Calculated properties

cobalt arsenic sulfide (CoAsS) [Pmn2<sub>1</sub>, No. 31] by PBEsol+DMFT => maximum long-time d-shell magnetic moment in the paramagnetic phase 0.000 Bohr magnetons, largest instantaneous d-shell moment m<sub>inst</sub> 1.326 Bohr magnetons
Co2TiO4 [Imma], Ta substituting for Ti, 1 in 4 by PBEsol+DMFT (remark: not the ground state) => maximum long-time d-shell magnetic moment in the paramagnetic phase 2.866 Bohr magnetons, largest instantaneous d-shell moment m<sub>inst</sub> 2.892 Bohr magnetons
AuAgPd<sub>2</sub>Sb<sub>8</sub> [I4/mmm, No. 139] by PBEsol+DMFT => maximum long-time d-shell magnetic moment in the paramagnetic phase 0.022 Bohr magnetons, largest instantaneous d-shell moment m<sub>inst</sub> 0.734 Bohr magnetons, quasiparticle mass enhancement 1.005
FeRbCs<sub>2</sub>F<sub>6</sub> [Fm-3m, No. 225] by PBEsol+DMFT => maximum long-time d-shell magnetic moment in the paramagnetic phase 4.807 Bohr magnetons, largest instantaneous d-shell moment m<sub>inst</sub> 4.825 Bohr magnetons
hexagonal zinc metatitanate, vanadium on the zinc site, doped with 25% vanadium by PBEsol+DMFT => maximum long-time d-shell magnetic moment in the paramagnetic phase 2.900 Bohr magnetons, largest instantaneous d-shell moment m<sub>inst</sub> 3.002 Bohr magnetons
Al<sub>3</sub>Co<sub>3</sub>WTi [P-4m2, No. 115], neutral missing cobalt atom (next to 4 Al, 4 Co and 4 W), 32-atom supercell by PBEsol+DMFT => maximum long-time d-shell magnetic moment in the paramagnetic phase 0.591 Bohr magnetons, largest instantaneous d-shell moment m<sub>inst</sub> 1.661 Bohr magnetons
NiRh<sub>7</sub> [Fm-3m, No. 225], zinc on the nickel site, 1 in every 4 substituted by PBEsol+DMFT => maximum long-time d-shell magnetic moment in the paramagnetic phase 0.398 Bohr magnetons, largest instantaneous d-shell moment m<sub>inst</sub> 1.318 Bohr magnetons
Ag<sub>2</sub>V<sub>3</sub>SbS<sub>6</sub> [P31m, No. 157], phosphorus on the sulfur site (3-fold site), 1 in every 18 substituted by PBEsol+DMFT => maximum long-time d-shell magnetic moment in the paramagnetic phase 0.306 Bohr magnetons, largest instantaneous d-shell moment m<sub>inst</sub> 1.827 Bohr magnetons
Hf2IrCo2, (100) film, about 10 Å thick (on the ordered crystal's own axes), with Fe for the outermost Co by PBEsol+DMFT => maximum long-time d-shell magnetic moment in the paramagnetic phase 2.554 Bohr magnetons, largest instantaneous d-shell moment m<sub>inst</sub> 2.736 Bohr magnetons
Co<sub>3</sub>Fe<sub>2</sub> [R-3m, No. 166], (10-11) surface plane, film thickness 4.2 Å by PBEsol+DMFT (remark: not the ground state) => maximum long-time d-shell magnetic moment in the paramagnetic phase 2.420 Bohr magnetons, largest instantaneous d-shell moment m<sub>inst</sub> 2.695 Bohr magnetons
D019 Fe<sub>3</sub>Ge, lead on the germanium site, doped with 16.7% lead by PBEsol+DMFT => maximum long-time d-shell magnetic moment in the paramagnetic phase 1.464 Bohr magnetons, largest instantaneous d-shell moment m<sub>inst</sub> 2.169 Bohr magnetons
Ru<sub>2</sub>Os<sub>3</sub>CrV<sub>6</sub> [Immm, No. 71] by PBEsol+DMFT => maximum long-time d-shell magnetic moment in the paramagnetic phase 0.231 Bohr magnetons, largest instantaneous d-shell moment m<sub>inst</sub> 1.889 Bohr magnetons, quasiparticle mass enhancement 1.250
ScFe4Ga [F-43m], Hf substituting for Sc, 1 in 4 by PBEsol+DMFT => maximum long-time d-shell magnetic moment in the paramagnetic phase 1.444 Bohr magnetons, largest instantaneous d-shell moment m<sub>inst</sub> 2.200 Bohr magnetons
Al<sub>4</sub>Nb<sub>2</sub>La [I4/mmm, No. 139], (100) surface plane, film thickness 3.5 Å by PBEsol+DMFT => maximum long-time d-shell magnetic moment in the paramagnetic phase 0.139 Bohr magnetons, largest instantaneous d-shell moment m<sub>inst</sub> 1.769 Bohr magnetons, quasiparticle mass enhancement 1.054
Al<sub>3</sub>Co<sub>4</sub>Fe [P4/mmm, No. 123], neutral iron-on-aluminum antisite defect (site 1 of 2), 32-atom supercell by PBEsol+DMFT => maximum long-time d-shell magnetic moment in the paramagnetic phase 2.529 Bohr magnetons, largest instantaneous d-shell moment m<sub>inst</sub> 2.753 Bohr magnetons
AlFeCo<sub>2</sub> [Fm-3m, No. 225], vanadium on the aluminum site, doped with 25% vanadium by PBEsol+DMFT => maximum long-time d-shell magnetic moment in the paramagnetic phase 2.518 Bohr magnetons, largest instantaneous d-shell moment m<sub>inst</sub> 2.724 Bohr magnetons
FeRb<sub>3</sub>O<sub>3</sub> [C2/m, No. 12], indium on the iron site, 1 in every 4 substituted by PBEsol+DMFT => maximum long-time d-shell magnetic moment in the paramagnetic phase 4.651 Bohr magnetons, largest instantaneous d-shell moment m<sub>inst</sub> 4.684 Bohr magnetons
VMoSe<sub>2</sub>Te<sub>2</sub> [P-6m2, No. 187], antimony on the vanadium site, 1 in every 4 substituted by PBEsol+DMFT => maximum long-time d-shell magnetic moment in the paramagnetic phase 0.837 Bohr magnetons, largest instantaneous d-shell moment m<sub>inst</sub> 1.986 Bohr magnetons
VMoW<sub>2</sub>O<sub>8</sub> [Cmm2, No. 35], (010) surface plane, film thickness 6.8 Å by PBEsol+DMFT (remark: doubtful: the result may owe much to the strain of another method's geometry) => maximum long-time d-shell magnetic moment in the paramagnetic phase 1.818 Bohr magnetons, largest instantaneous d-shell moment m<sub>inst</sub> 2.331 Bohr magnetons
Zn<sub>2</sub>Pd<sub>3</sub>Ti [P4/mmm, No. 123], (110) surface plane, film thickness 8.1 Å by PBEsol+DMFT => maximum long-time d-shell magnetic moment in the paramagnetic phase 0.773 Bohr magnetons, largest instantaneous d-shell moment m<sub>inst</sub> 1.792 Bohr magnetons, quasiparticle mass enhancement 1.386
Ni<sub>3</sub>Ge<sub>2</sub> [R-3m, No. 166], (0001) surface plane, film thickness 12.2 Å by PBEsol+DMFT => maximum long-time d-shell magnetic moment in the paramagnetic phase 0.079 Bohr magnetons, largest instantaneous d-shell moment m<sub>inst</sub> 1.005 Bohr magnetons, quasiparticle mass enhancement 1.327
Ni<sub>2</sub>W<sub>3</sub>N [P4<sub>1</sub>32, No. 213] by PBEsol+DMFT => maximum long-time d-shell magnetic moment in the paramagnetic phase 0.071 Bohr magnetons, largest instantaneous d-shell moment m<sub>inst</sub> 1.061 Bohr magnetons
NiPtY [P31m, No. 157], cobalt on the nickel site (next to 6 Pt and 3 Y), 1 in every 9 substituted by PBEsol+DMFT => maximum long-time d-shell magnetic moment in the paramagnetic phase 0.640 Bohr magnetons, largest instantaneous d-shell moment m<sub>inst</sub> 1.524 Bohr magnetons
Mg2RuCoSb2 [C2/c], neutral Co vacancy, 24-atom cell by PBEsol+DMFT => maximum long-time d-shell magnetic moment in the paramagnetic phase 0.288 Bohr magnetons, largest instantaneous d-shell moment m<sub>inst</sub> 1.399 Bohr magnetons
CoSO4 [Pnma], neutral O vacancy (1-fold site), 48-atom cell by PBEsol+DMFT (remark: not the ground state) => maximum long-time d-shell magnetic moment in the paramagnetic phase 2.890 Bohr magnetons, largest instantaneous d-shell moment m<sub>inst</sub> 2.912 Bohr magnetons
Ni<sub>12</sub>PtFe<sub>2</sub>Mn [I4/mmm, No. 139] by PBEsol+DMFT => maximum long-time d-shell magnetic moment in the paramagnetic phase 3.699 Bohr magnetons, largest instantaneous d-shell moment m<sub>inst</sub> 3.821 Bohr magnetons
VMgO<sub>3</sub> [Cmcm, No. 63] by PBEsol+DMFT => maximum long-time d-shell magnetic moment in the paramagnetic phase 1.009 Bohr magnetons, largest instantaneous d-shell moment m<sub>inst</sub> 1.585 Bohr magnetons
Au<sub>2</sub>MnMg [Fm-3m, No. 225], (110) surface plane, film thickness 4.5 Å by PBEsol+DMFT => maximum long-time d-shell magnetic moment in the paramagnetic phase 3.885 Bohr magnetons, largest instantaneous d-shell moment m<sub>inst</sub> 3.947 Bohr magnetons
hexagonal tricobalt nitride, oxygen on the nitrogen site, 1 in every 6 substituted by PBEsol+DMFT => maximum long-time d-shell magnetic moment in the paramagnetic phase 0.684 Bohr magnetons, largest instantaneous d-shell moment m<sub>inst</sub> 1.611 Bohr magnetons
La2Co3RuGe4 [P-4m2] by PBEsol+DMFT => maximum long-time d-shell magnetic moment in the paramagnetic phase 0.446 Bohr magnetons, largest instantaneous d-shell moment m<sub>inst</sub> 1.466 Bohr magnetons
Mo<sub>6</sub>Ta [R-3, No. 148], (11-20) surface plane, film thickness 5.9 Å by PBEsol+DMFT => maximum long-time d-shell magnetic moment in the paramagnetic phase 0.207 Bohr magnetons, largest instantaneous d-shell moment m<sub>inst</sub> 1.835 Bohr magnetons, quasiparticle mass enhancement 1.141
VTiS<sub>3</sub> [P2<sub>1</sub>/m, No. 11], (100) surface plane, film thickness 11.4 Å by PBEsol+DMFT => maximum long-time d-shell magnetic moment in the paramagnetic phase 1.279 Bohr magnetons, largest instantaneous d-shell moment m<sub>inst</sub> 2.092 Bohr magnetons, quasiparticle mass enhancement 2.352